Calculated properties

formula & space group & case & method & remark & magnetization M [μ_B/atom] & lab value \\
\hline
tetragonal MnCuSb & I-4m2 & ε_[110] = +3%, uniaxial & PBEsol & - & 0.00 & - \\
hexagonal Co4LuB & P6/mmm & - & PBEsol & - & 0.58 & saturation moment per atom 0.357 μB \\
monoclinic CrSr4O6 & C2/c & - & r²SCAN & - & 0.18 & - \\
L12-ordered Pt3Ni & - & - & PBE & not the ground state; doubtful & 0.34 & - \\
Ba3SrCo4O12 & Pm & spins alternating (001) planes & AM05+U & - & 0.00 & - \\
orthorhombic CoRhRu2 & Pmm2 & - & r²SCAN & - & 0.00 & - \\
Co2FeAl & Fm-3m & +0.5% uniaxial strain along [001] & vdW-DF-cx & - & 1.24 & unstrained Co2FeAl (Heusler, Fm-3m): saturation moment per atom 1.3 μB (polycrystal, 4.2 K, SQUID magnetometry) \\
rhombohedral AlCr2VO6 & R3 & under biaxial strain of +2% in the (0001) plane & PW91 & not the ground state & 0.80 & - \\